Calculated properties

Task: estimate the r2SCAN result for Sc2La2Si2C in No. 139.
Answer: free-carrier plasma frequency 1.22 eV, √⟨v_F²⟩ 4.20 ×10⁵ m/s, λ × ρ_0 148 ×10⁻¹⁶ Ω m², minimum plasma frequency 1.00 eV, Drude plasma energy (maximum over directions) 1.32 eV and resistivity × MFP along the best axis 134 ×10⁻¹⁶ Ω m²

Q: What does r2SCAN give for the Ir-Pt compound Ir2Pt in No. 71?
A: The mean interband ε″ (800–2500 nm) is 78.

Task: estimate the r2SCAN result for MgHf2Zr in P4mm.
Answer: wavelength of the reflectance dip 460 nm and R_min at the reflectivity dip 54 %

Q: What does r2SCAN+U give for magnesium cobalt chromium oxide (MgCoCr4O8) in No. 119?
A: The shear modulus is 76.4 GPa, the tensile modulus is 202 GPa, the Poisson ratio is 0.32, the ρ is 4.79 g/cc, the bulk modulus B is 192 GPa and the universal anisotropy is 0.40.

Task: estimate the r2SCAN result for ordered Hf0.75Ti0.25N in No. 166.
Answer: mean atoms-in-molecules (AIM) basin volume for Hf 10.9 Å^3, mean atoms-in-molecules (AIM) basin volume for Ti 8.4 Å^3 and mean atoms-in-molecules (AIM) basin volume for N 11.9 Å^3

Task: estimate the r2SCAN shifted to the HSE06 gap result for rubidium lithium indium fluoride (Rb2LiInF6) in No. 225.
Answer: long-wavelength refractive index 1.48, ε_∞ 2.18, n at 589 nm 1.49, V-number 95, photon energy at which the direct absorption coefficient reaches 1 μm⁻¹ 8.06 eV and calculated absorption edge offset above E_g 0.22 eV

Q: What does r2SCAN give for Zr4PtGa in I422?
A: The mean atomic volume is 20.3 Å³/atom.

Q: What does r2SCAN+rVV10 give for C14H9Cl3N2OS in No. 2?
A: The NN H–N separation is 1.02 angstrom, the NN C–H separation is 1.08 angstrom, the NN C–O separation is 1.22 angstrom, the NN C–N separation is 1.33 angstrom, the shortest C–C distance is 1.38 angstrom and the NN C–S separation is 1.68 angstrom.

Q: What does r2SCAN+rVV10 give for potassium sodium antimonide (KNa2Sb) in No. 225?
A: The mean atomic volume is 28.2 Å³/atom.

Task: estimate the r2SCAN result for CuRb2Cl2F4 in No. 139.
Answer: average Bader charge of Rb 0.91 e, average Bader charge of Cu 1.37 e, average Bader charge of Cl -0.10 e and average Bader charge of F -0.75 e

Task: estimate the r2SCAN with spin–orbit coupling result for boehmite (AlO2H) in No. 36.
Answer: r2SCAN+SOC band gap 6.24 eV

Q: What does r2SCAN+rVV10 give for ordered SrI1.5Cl0.5 in No. 12?
A: The electric field gradient V_zz at Cl is -1.11 ×10²¹ V/m², the asymmetry parameter η of the Cl EFG tensor is 0.38, the magnitude of C_Q(Cl) is 2.18 MHz and the highest Cl NQR frequency is 1.12 MHz.